Relaxed structures from a DFT study of a free-standing 1.04 nm diameter [110] nanowire of TaC (Fm-3m); 24 atoms per repeat

They can include metastable forms, forms that only their symmetry keeps from distorting, and reference structures, such as a clean host or a free molecule. Many lattices were held, and may come from another functional.

A wire (12 C and 12 Ta atoms), relaxed in PBEsol:
24
Lattice="3.1587 0 0 0 20.7 0 0 -10.35 17.9267" pbc="T F F"
C 0 4.194 4.667
C 1.579 7.102 4.653
Ta 0 6.064 5.583
Ta 1.579 3.459 5.821
Ta 1.579 8.629 5.854
C 1.579 5.143 7.021
C 0 7.9 7.039
C 0 2.476 7.055
Ta 1.579 6.954 8.279
Ta 1.579 1.641 8.392
Ta 0 4.338 8.371
Ta 0 9.495 8.416
C 0 0.798 9.47
C 1.579 3.333 9.581
C 0 6.089 9.61
C 1.579 8.86 9.646
Ta 0 7.757 10.789
Ta 0 2.284 10.929
Ta 1.579 5.122 10.869
C 1.579 1.753 12.216
C 0 4.268 12.175
C 1.579 7.047 12.211
Ta 0 6.1 13.218
Ta 1.579 3.394 13.256

A wire (12 C and 12 Ta atoms), relaxed in r2SCAN:
24
Lattice="3.1587 0 0 0 20.7 0 0 -10.35 17.9267" pbc="T F F"
C 0 4.186 4.65
C 1.579 7.126 4.633
Ta 0 6.071 5.518
Ta 1.579 3.451 5.799
Ta 1.579 8.656 5.837
C 0 2.461 7.044
C 1.579 5.136 7.009
C 0 7.919 7.032
Ta 1.579 6.963 8.266
Ta 1.579 1.617 8.392
Ta 0 4.343 8.375
Ta 0 9.524 8.414
C 0 0.778 9.469
C 1.579 3.319 9.578
C 0 6.095 9.614
C 1.579 8.886 9.649
Ta 0 7.767 10.796
Ta 1.579 5.113 10.882
Ta 0 2.225 10.957
C 1.579 1.742 12.246
C 0 4.269 12.195
C 1.579 7.059 12.233
Ta 0 6.107 13.247
Ta 1.579 3.387 13.288
